Calculated properties

carbon ditelluride (#64), at 6 GPa by r²SCAN+D3(BJ) => near-Fermi-level density of states (DOS, window half-width ≈ 0.2 eV) 0.194 states/eV per atom
RuNiF<sub>6</sub> (#149) by LDA+U => net magnetic moment μ 0.50 μ_B/atom
sulfur (#14), -1.2% biaxial strain in the (100) plane by HSE06+D3(BJ) => theoretical bandgap 3.29 eV [experimental value: unstrained S (Fddd): band gap = 2.6 eV (300 K)]
GePb<sub>8</sub>C<sub>3</sub> (#156), -0.5% biaxial strain in the (0001) plane by rev-vdW-DF2 => near-Fermi-level density of states (DOS, window half-width ≈ 0.4 eV) 0.442 states/eV per atom, ΔE vs. the undeformed cell 0.510 meV atom⁻¹, average in-plane stress (tensile positive) -0.463 GPa
TeAsCl (#156) by HSE06+D3 => bulk modulus B<sub>0</sub> 25 GPa
C<sub>16</sub>H<sub>6</sub>F<sub>4</sub>N<sub>2</sub>O<sub>2</sub> (#14) by rVV10 (remark: doubtful) => electron effective mass 4.09 m₀
K$_2$PbSnGeS$_4$ (No. 8), lattice parameters set to K$_2$PbSnGeSe$_4$ values by HSE06 => theoretical E<sub>g</sub>^dir 1.739 eV, 50th-percentile optical transition energy 4.736 eV
C<sub>6</sub>Cl<sub>4</sub>S<sub>4</sub> (#14), +2.4% uniaxial strain along [001], other dimensions held by HSE06+D3(BJ) => electron effective mass 1.29 m₀
Zr4TiTaN6 (Amm2), +2% biaxial strain in the (100) plane, other dimensions held by PBEsol+DMFT => largest long-lived d-shell local moment in the paramagnetic state 0.070 Bohr magnetons, largest unscreened (instantaneous) d-shell local moment 1.424 Bohr magnetons, m*/m<sub>band</sub> 1.040
Al<sub>2</sub>GaPdIr<sub>2</sub>Ti<sub>3</sub> (#38) by PET-MAD-S 1.6 (machine-learned potential) => V/N 15.3 Å³ per atom
n-butane (C<sub>4</sub>H<sub>10</sub>), -3.6% biaxial strain in the (001) plane by rVV10 (remark: doubtful: two programs disagree under rVV10) => electron effective mass 2.37 m₀
ZnCu2In2S5 (P1) by PET-OMAD-S (machine-learned potential) => wavenumber of the lowest-lying optical phonon at the Brillouin zone centre (negative if imaginary) 45.98 cm⁻¹
Ni<sub>2</sub>NpGe<sub>2</sub> (#139) by MACE-MPA-0 (machine-learned potential) (remark: not the ground state) => formation enthalpy -0.35 eV atom⁻¹
In<sub>8</sub>As<sub>3</sub>Sb<sub>5</sub> (#21) by SevenNet-l3i5 (machine-learned potential) => formation enthalpy 0.01 eV atom⁻¹
TiCdSi<sub>2</sub>O<sub>7</sub> (#5) by PBEsol => theoretical E<sub>g</sub>^dir 2.991 eV
Al<sub>5</sub>Ni<sub>2</sub>Mn (#139) by PBEsol+DMFT => largest long-lived d-shell local moment in the paramagnetic state 2.144 Bohr magnetons, largest unscreened (instantaneous) d-shell local moment 2.649 Bohr magnetons
IrTaSi (#62) by HSE12s => theoretical bandgap 0.00 eV
NpPt2Ge2 (I4/mmm) by HISS (remark: not the ground state; doubtful: it relaxed to a cell whose proportions differ from the given one's by over 8%) => net magnetic moment μ 0.87 μ_B/atom
B2 AlIr (#221), -0.75% biaxial strain in the (111) plane by SCAN+rVV10 => V/N 12.8 Å³ per atom
NiCo<sub>3</sub>Ta<sub>2</sub>Si<sub>4</sub> (#21), on the lattice of Hf2Co3NiSi4 by PBEsol => near-Fermi-level density of states (DOS, window half-width ≈ 0.2 eV) 0.769 states/eV per atom, polycrystalline shear modulus in the Voigt-Reuss-Hill approximation 83.58 GPa, Young's modulus (Voigt–Reuss–Hill average) 218.0 GPa, ν<sub>H</sub> 0.304, aggregate compressional wave velocity V<sub>P</sub> 5.730 km/s, S-wave velocity of the polycrystalline material 3.041 km/s
CdHg<sub>2</sub>La (#225), on the lattice of LaHg2Tl by r2SCAN (remark: doubtful) => near-Fermi-level density of states (DOS, window half-width ≈ 0.2 eV) 0.406 states/eV per atom, mean Fermi velocity ⟨v<sub>F</sub>⟩ 9.172 10⁵ m/s
C<sub>26</sub>H<sub>10</sub>F<sub>2</sub>N<sub>4</sub>S<sub>2</sub> (#2), at 4 GPa by HLE17 (remark: doubtful) => electron effective mass 0.98 m₀
SnPbSb<sub>2</sub>O<sub>8</sub> (#12) by PBEsol => formation enthalpy -1.36 eV atom⁻¹
AuK<sub>2</sub>Rb<sub>2</sub>Br<sub>2</sub>Cl (#10), +3.6% biaxial strain in the (001) plane, other dimensions held by revPBE0 => theoretical E<sub>g</sub>^dir 4.582 eV